| Crystal | System | Theory | Remark | Result |
|---|---|---|---|---|
| bare MgO(100) | Cl atom (bonded to Mo) of intact adsorbed MoO2Cl2, coverage 0.71 per nm² | HSE06 ΔSCF on r²SCAN+rVV10 geometries | its lab check passed, but had no case like this; a bond of the surface opens; less sure, as electrons probably drifted into a level that the hole pulls down | Cl 2p3/2 binding energy (referenced to the vacuum level of the adsorbate-free surface, calibrated to one measured line) 203.27 eV |
| Cl-terminated Si(100)-(2×1) (one Cl per dimer atom) | surface Cl atom (bonded to Al of the adsorbate; 2.5 Å above the adsorbate-free surface's top heavy atom) beside reacted AlMe2(OiPr) (split into C4H10AlClO (with Cl from the slab, with no bond to the surface) and CH3 (on Si)), at a coverage of 0.85/nm² | PBEsol ΔSCF on r²SCAN+rVV10 geometries | its lab check passed, but had no case like this; other products may be lower | Cl 2p3/2 binding energy (referenced to the vacuum level of the adsorbate-free surface, calibrated to one measured line) 204.33 eV |
| uncovered (111) face of aluminum | Cl atom (bonded to B) of intact adsorbed BCl3, at a coverage of 0.91/nm² | r²SCAN ΔSCF on r²SCAN+rVV10 geometries | its lab check passed, but had no case like this | Cl 2p3/2 XPS peak position on a Fermi-referenced binding-energy scale calibrated with one measured line 199.20 eV |
| uncovered (111) face of iridium | Cl atom (in C2H6ClSi; bonded to Si, and to Ir of the surface) of reacted SiMe2Cl2 (split into C2H6ClSi (on Ir) and Cl (on Ir)), at a coverage of 0.98/nm² | PBEsol ΔSCF on r²SCAN+rVV10 geometries | its lab check passed, but had no case like this; other products may be lower | Cl 2p3/2 XPS peak position on a Fermi-referenced binding-energy scale calibrated with one measured line 198.79 eV |